Computed values

Compound, Case, Functional, Remark, Result
TiN(111) with a full monolayer of O at the next-layer N lattice sites and 1/3 ML H bonded to O, "reaction O-H* + Mo(NtBu)2(NMe2)2 → O-Mo(NtBu)2(NMe2)* + HNMe2 (with further changes of bonds; Mo(NtBu)2(NMe2)2 = bis(tert-butylimido)bis(dimethylamido)molybdenum), 1.62 nm² periodic slab model", r2SCAN+rVV10, other bonds change too, length of the new Mo-O bond in the product 2.07 Å
pristine Co(0001), "reaction Ru(chd)(CO)3 → Ru(chd)(CO)2* + CO* (Ru(chd)(CO)3 = tricarbonyl(1,3-cyclohexadiene)ruthenium), 0.84 nm² periodic slab model", optB88-vdW//r2SCAN+rVV10, r2SCAN+rVV10 missed its lab check on barriers; a lower path may exist; a structure isn't fully relaxed, activation barrier (from the adsorbed state) 0.08 eV; transition-state energy (relative to the separated reactants) -2.34 eV
pristine W(110), "WF6 adsorbed on a full inhibitor layer of aniline (bound by aniline → C6H6N* + ½ H2; 2.7 per nm²), 1.48 nm² supercell, gas pressure 10 Pa", transition-state theory on rev-vdW-DF2//r2SCAN+rVV10, "not checked against measurements; the adsorbed precursor is ionized, so this holds only at about one per cell; with estimated vibrations", "log10 of the equilibrium fractional coverage by the intact molecule, ignoring reactions (400 °C) -5.1"
"OH-covered m-HfO2(-111) (terminal hydroxyls: 2.3 nm⁻², bridging hydroxyls: 2.3 nm⁻²)", "reaction O-[C3H9Si]* + Ru(EtCp)2 → O-Ru(EtCp)* + [C3H9Si]EtCp (Ru(EtCp)2 = bis(ethylcyclopentadienyl)ruthenium) at a full inhibitor layer of (dimethylamino)trimethylsilane (bound by SiMe3(NMe2) + H* → SiC3H9* + C2H7N; 3.1 per nm²), 1.31 nm² supercell, gas pressure 10 Pa", transition-state theory on rev-vdW-DF2//r2SCAN+rVV10, "not checked against measurements; crowded by its periodic images; from a constrained structure, not a true saddle; with estimated vibrations", Arrhenius activation energy of the reaction from the adsorbed state (250 °C) 5.93 eV; log10 of the rate constant of the reaction from the adsorbed state in s⁻¹ (250 °C) -43.9
pristine Cu(111), "reaction Ru(EtCp)2 → C14H17Ru* + H* (by C-H scission; Ru(EtCp)2 = bis(ethylcyclopentadienyl)ruthenium) at a full inhibitor layer of (dimethylamino)dimethyl(octyl)silane (bound by SiMe2(nOct)(NMe2) → SiC12H28N* + ½ H2; 1.3 per nm²), less one molecule per cell,, 1.48 nm² periodic slab model", r2SCAN+rVV10, not checked against measurements, "transition-state energy (relative to the separated reactants) 0.13 eV; activation barrier (from the adsorbed state) 1.50 eV; shift of the transition-state energy by the inhibitor (inhibited less uninhibited surface, each at its best site) 0.18 eV; reaction energy (from the separated reactants to the adsorbed products) -1.02 eV"
(2×1)-reconstructed Si(100) with each dimer capped by one NH2 and one H (NH2 groups all on the same side of the row), "reaction [C4H9S]* + MoO2Cl2 → Cl* + [C4H9S]MoO2Cl at a full inhibitor layer of butanethiol (bound by BuSH + NH2* → C4H9S* + NH3; 3.4 per nm²), less one molecule per cell,, 1.18 nm² supercell, gas pressure 10 Pa", transition-state theory on rev-vdW-DF2//r2SCAN+rVV10, not checked against measurements; with estimated vibrations, "log10 of the net rate per site in s⁻¹, ignoring competing reactions (250 °C) -3.6; log10 of the net rate per site in s⁻¹, ignoring competing reactions (400 °C) -3.2; log10 of the net rate per site in s⁻¹, ignoring competing reactions (550 °C) -2.9"
bare Mo(110), "MoO2Br2 adsorbed on a full inhibitor layer of butanethiol (bound by BuSH → C4H9S* + ½ H2; 5.9 per nm²), 1.54 nm² cell", rev-vdW-DF2//r2SCAN+rVV10, "not checked against measurements; it binds more strongly between the inhibitors; the adsorbed precursor is ionized, so this holds only at about one per cell", molecular adsorption energy (negative if bound) -0.68 eV
α-cristobalite SiO2(101) with 4.9 NH2 per nm², "reaction N-H* + MoOCl4 → N-MoOCl3* + HCl, 1.63 nm² cell, gas at 10 Pa", transition-state theory on rev-vdW-DF2//r2SCAN+rVV10, "not checked against measurements; the adsorbed by-product has given its proton to another atom; the slab has a lower form; the surface is metastable, as it has a lower form", Arrhenius activation energy of desorption of the gaseous product (250 °C) 0.81 eV; log10 of the rate constant of desorption of the gaseous product in s⁻¹ (250 °C) 8.7
rutile SnO2(110) with 4.7 nm⁻² terminal OH and 4.7 nm⁻² bridging OH, "reaction O-H* + Ru(EtCp)2 → O-Ru(EtCp)* + EtCpH (Ru(EtCp)2 = bis(ethylcyclopentadienyl)ruthenium), 1.29 nm² supercell, gas pressure 10 Pa", transition-state theory on optB88-vdW//r2SCAN+rVV10, r2SCAN+rVV10 missed its lab check on sticking probabilities; an electron probably moves on adsorption; sensitive to the slab's thickness, "log10 of the net rate per site in s⁻¹, ignoring competing reactions (150 °C) -9.5; log10 of the net rate per site in s⁻¹, ignoring competing reactions (250 °C) -7.6; log10 of the net rate per site in s⁻¹, ignoring competing reactions (350 °C) -6.3; log10 of the net rate per site in s⁻¹, ignoring competing reactions (450 °C) -5.4"
bare Rh(111), "reaction Hf(NMe2)4 → C8H23HfN4* + H* (by C-H scission; Hf(NMe2)4 = tetrakis(dimethylamido)hafnium) at a full inhibitor layer of (dimethylamino)trimethylsilane (bound by SiMe3(NMe2) → SiC5H14N* + ½ H2; 2.0 per nm²), 0.99 nm² cell, gas at 10 Pa", transition-state theory on optB88-vdW//r2SCAN+rVV10, not checked against measurements; assumes that the H is carried off; its electronic state is in doubt; r2SCAN+rVV10's magnetism here may be an artefact; with estimated vibrations, "log10 of the net rate per site in s⁻¹, ignoring competing reactions (150 °C) -2.4; log10 of the net rate per site in s⁻¹, ignoring competing reactions (250 °C) -3.2; log10 of the net rate per site in s⁻¹, ignoring competing reactions (350 °C) -3.8"
Ge(100)-(2×1):H with one H per dimer atom, "reaction Ge-H* + MoO2Cl2 → Ge-Cl* + MoHO2Cl, 1.28 nm² periodic slab model", rev-vdW-DF2//r2SCAN+rVV10, not checked against measurements, reaction energy (from the separated reactants to the adsorbed products) 0.21 eV; reaction energy (from the separated reactants to the separated products) 0.61 eV; desorption energy of the gaseous product 0.40 eV
bare Ru(0001), "reaction CoCp2 → Co(C5H5)* + C5H5* (CoCp2 = bis(cyclopentadienyl)cobalt) at a full inhibitor layer of acetic acid (bound by AcOH → C2H3O2* + ½ H2; 7.6 per nm²), 1.57 nm² cell", optB88-vdW//r2SCAN+rVV10, "not checked against measurements; an inhibitor lifts off the surface, over an unknown barrier; from a constrained structure, not a true saddle; includes a rearrangement of the surface; the inhibitors move aside, over an unknown barrier", "transition-state energy (relative to the separated reactants) 4.40 eV; activation barrier (from the adsorbed state) 4.85 eV; shift of the transition-state energy by the inhibitor (inhibited less uninhibited surface, each at its best site) 5.38 eV"
"hydroxylated monoclinic ZrO2(-111), with 4.5 bridging OH per nm²", "tris(acetylacetonato)ruthenium adsorbed, 1.33 nm² cell", HSE06-D3(BJ)//r2SCAN+rVV10, "not checked against measurements; a lower, reacted state exists", molecular adsorption energy (negative if bound) -1.64 eV
"pair of bare Cu(111) and, as its reference, amorphous SiO2 with 4.1 OH/nm²", "initial uptake of tetraisopropoxohafnium with no inhibitor, p_precursor = 10 Pa", transition-state theory on optB88-vdW//r2SCAN+rVV10 (no better than guessing on published processes), "r2SCAN+rVV10 missed its lab check on sticking probabilities; first steps on ideal surfaces, not a film's selectivity; one patch of a glass that a learned potential made; the slab has a lower form; this approach missed its lab check on selectivity; uptake on Cu(111) may be too high", log10 of the uptake rate on Cu(111) over that on SiO2 (250 °C) -0.1; log10 of the uptake rate on Cu(111) over that on SiO2 (350 °C) -0.8
"O-Ru(cymene)(chd·H)*-decorated amorphous Ta2O5 (4.7 OH per nm²), made by O-H* + Ru(cymene)(chd) → O-Ru(cymene)(chd·H)*", "H2 adsorbed, 1.27 nm² periodic slab model", transition-state theory on HSE06-D3(BJ)//r2SCAN+rVV10, not checked against measurements; one patch of a glass that a learned potential made; the slab has a lower form, Arrhenius activation energy of molecular desorption (250 °C) 0.06 eV; log10 of the rate constant of molecular desorption in s⁻¹ (150 °C) 12.7; log10 of the rate constant of molecular desorption in s⁻¹ (250 °C) 12.9; log10 of the rate constant of molecular desorption in s⁻¹ (350 °C) 12.9; log10 of the rate constant of molecular desorption in s⁻¹ (450 °C) 13.0
amorphous Si3N4 with 4.3 NH2 and 4.3 NH per nm², "H2O adsorbed on a full inhibitor layer of octylphosphonic acid (bound by OctPO3H2 + NH2* → PC8H18O3* + NH3; 4.3 per nm²), 1.16 nm² cell", optB88-vdW//r2SCAN+rVV10, r2SCAN+rVV10 missed its lab check on layers' densities and losses; one patch of a glass that a learned potential made; the slab has a lower form, molecular adsorption energy (negative if bound) -0.12 eV